Calculated properties

Within r²SCAN, a defect pair of a scandium atom occupying a hafnium lattice site and hydrogen at an interstitial site (Sc_Hf–H_i) in HfZrO4 (HZO) (Pc) (μ_tot(q = -1) = 1 μB, μ_tot(q = -2) = 0 μB) (remark: one charge is never the lowest (negative U); such values missed their lab check) is found to have a relaxation energy (charge -1, from the geometry of charge -2) of 1.95 eV.

Within PBEsol, the band of the Si-O stretch of OH bonded to Ru and Si (one mode per cell) at the reacting site after the step O-H* + Ru(EtCp)(dmpd) → O-Ru(dmpd)* + EtCpH (dmpd = 2,4-dimethylpentadienyl) on (101)-oriented alpha-cristobalite SiO2 with 4.9 Q3 Si-OH surface sites per nm² (lateral cell size 1.6 nm²) (remark: the product may have lower forms) is found to have a mean length of the stretching bonds of 1.664 Å.

An O atom (of a hydroxyl; neighbours Zn at 2.08 Å (which has 5 O), In at 2.23 Å (6 O), In at 2.28 Å (7 O); H at 0.973 Å; 0.97 Å from the defect) at interstitial H (charge +1; as a hydroxyl; nearest metals Zn at 2.5 Å, In at 2.7 Å, Zn at 2.7 Å, In at 2.8 Å and Ga at 3.1 Å) in amorphous In-Ga-Zn oxide (In:Ga:Zn = 2:3:1) was studied in r2SCAN with a full core hole (remark: such values missed their lab check; a learned potential made the glass; includes a lasting rearrangement of the glass), where its shift of the onset of the O K-edge absorption (relative to the same atom without the defect) equals 1.78 eV and its shift of the centroid of the O K-edge absorption (relative to the same atom without the defect) equals 0.82 eV.

Within RPBE, Ta segregated at the Σ9 (221)[1-10] symmetric tilt grain boundary in fcc Rh (one segregated atom for every 0.87 nm² of boundary) (remark: only its sign in r2SCAN was checked against measurements) is found to have a Rice-Wang change in the work of separation per solute atom (negative if embrittling) (solute at its most stable site on either fracture surface) of -0.23 eV.

The reaction Al-O + HCl → Al-Cl + H-O of one molecule with one Al-O bond in non-crystalline Al3O3N (for a single 1.81 Å bond selected for its low transition-state energy, attacked Al coordinated by 4 O and 1 N, leaving O by 3 Al at 102° and 130° to that bond) was studied in PBE0-D3(BJ) on r2SCAN+rVV10 geometries (remark: a learned potential made the glass; the molecule falls apart with no barrier; the attacked bond doesn't fully break), where its calculated gap of the cell at Γ (in the product) equals 5.41 eV.

Within r2SCAN with HSE06 band edges, interstitial Pt in Al7BN8 (Cm) (an ordered alloy, in the growth that favours it most, with chemical potentials relative to the elements of -0.25 eV for Pt) (remark: a lower state may be missing; the host itself is unstable; the chemical potentials are unsure; not checked against measurements) is found to have a formation energy with Fermi level at valence band top (charge -4) of 23.47 eV and a formation energy with Fermi level in mid gap of 3.68 eV.

Within HSE06 ΔSCF on r2SCAN geometries, an O atom (neighbours Ga at 1.88 Å (which has 4 O), Ga at 2.01 Å (5 O), In at 2.13 Å (5 O), In at 2.45 Å (5 O); 3.39 Å from the defect) at an O vacancy (charge 0; the missing O was bonded to 1 In, 1 Ga and 2 Zn; nearest metals In at 1.7 Å, Zn at 1.9 Å, Zn at 2.2 Å, Ga at 2.6 Å and In at 3.6 Å) in a-In–Ga–Zn–O with cation ratio In:Ga:Zn = 3:2:1 (remark: not checked against measurements; a learned potential made the glass; includes a lasting rearrangement of the glass) is found to have a core-level O 1s binding-energy shift (relative to its element's mean in the defect-free film) of 0.85 eV.

interstitial oxygen close to the interface between Al2O3 and Al0.25Ga0.75N(0001) (0.9 Å into the amorphous Al2O3 from interface 1, the Ga face, (0001), of Al0.25Ga0.75N against Al2O3, bonded to 3 Al at charge +1, bonded to 3 Al at charge -2) was studied in HSE06 (remark: one site in one model; the glass itself may hold the carrier; the defect moves or rebonds away from this site; its depth differs with its charge; this method missed its lab check), where its transition level above valence band of Al0.25Ga0.75N (+1/0) equals 0.41 eV, its transition level below conduction band of Al0.25Ga0.75N (+1/0) equals 3.30 eV, its transition level above valence band of amorphous Al2O3 (+1/0) equals 0.72 eV and its transition level below conduction band of amorphous Al2O3 (+1/0) equals 4.72 eV.

V impurity at the coincidence interface of (111)-oriented Cu and (0001)-oriented Ru (one impurity atom per 0.72 nm², near-coincidence match of 13:12 surface cells, in-plane rotation 16.1°, misfit accommodated by straining the ruthenium -2.7% and -2.7%) was studied in r²SCAN (remark: this method missed its lab check; an idealized interface, with no sites tried inside the Ru; the conductor would break within itself first), where its Rice-Wang change in the work of separation per solute atom (negative if embrittling) (solute on the Cu fracture surface) equals 0.92 eV and its change in the work of separation per area (solute on the Cu fracture surface) equals 0.20 J/m².

The ligand transfer F* + TiBr4 → Br* + TiFBr3, which hands Br to a top Zn atom (originally bonded to 4 F and 1 O) on fluorinated w-ZnO(10-10) (11.9 F/nm²) (lateral cell area of 1.34 nm²) was studied in r2SCAN+rVV10 (remark: the surface is metastable, as it has a lower form), where its length of the new Br-Zn bond in the product equals 2.42 Å.

Within HISS, a Ge dangling bond (backed by three Si) near the interface of SiO2 on relaxed Si0.75Ge0.25(001) (0.5 Å into the Si0.75Ge0.25 from interface 2, total charge 0, reaction: Ge• + H2O → Ge-OH + H) (remark: one path at one site in one model; the released atom ends up bonded, not free; an end point may not be fully relaxed; not checked against measurements) is found to have an energy of the transition state relative to the neutral dangling bond alone and H2O in the gas of 1.27 eV and an energy of the final state relative to the neutral dangling bond alone and H2O in the gas of 0.40 eV.

Be and Ge co-doped wurtzite GaN (12.5% and 12.5% of cation sites, respectively) (zero stress, one Ga36Be6Ge6N48 SQS supercell, coherent switching path through the planar layered-hexagonal structure) was studied in LDA (remark: the same calculation in r2SCAN+rVV10 missed its lab check; real films switch at far lower fields), where its intrinsic coercive field from the path's steepest slope (forward) equals 36.5 MV/cm and its intrinsic coercive field from the path's steepest slope (backward) equals 36.8 MV/cm.

Within HSE06 on r2SCAN+rVV10 geometries, polar o-ZrO2 with 6.25% of the cations replaced by Er and 1.56% of the O sites left vacant as compensation (Zr30Er2O63 SQS (one configuration), (111) film strained biaxially by -2%, collective polarization reversal, o-t-o path) (remark: 4f levels left out) is found to have a calculated band gap (at the transition state) of 5.16 eV.

Within HSE06 on r2SCAN+rVV10 geometries, Ca,O-codoped wurtzite Al0.75Sc0.25N with 4.17% of the cation sites occupied by Ca and 4.17% of the anion sites by O (stress-free, single Al34Sc12Ca2N46O2 special quasirandom structure, lowest-barrier path found without constraints for polarization reversal in 48 formula units) is found to have a calculated band gap (at the transition state) of 4.15 eV.

a regular Si-Si bond near the SiO2/Si(001) interface (model 2) (1.9 Å into the Si from interface 1, total charge 0, reaction: Si-Si + NH3 → Si-NH2 + H-Si) was studied in r2SCAN+rVV10 (remark: one path at one site in one model; an end point may not be fully relaxed; not checked against measurements), where its energy of the final state relative to the neutral site alone and NH3 in the gas equals -0.23 eV.

An O atom (bonded to 1 In and 2 Zn; to 1 In and 3 Zn without the defect; 3.28 Å from the defect) at interstitial H (charge -1; as H on metal; nearest metals Zn at 1.7 Å, In at 1.9 Å, Zn at 2.9 Å, Zn at 3.4 Å and Ga at 3.5 Å) in amorphous In-Ga-Zn oxide (In:Ga:Zn = 2:1:3) was studied in r²SCAN (remark: such values missed their lab check; a learned potential made the glass; usually not the lowest form at this charge; includes a lasting rearrangement of the glass), where its quadrupole coupling C_Q of ¹⁷O equals 3.55 MHz and its field-gradient asymmetry η equals 0.66.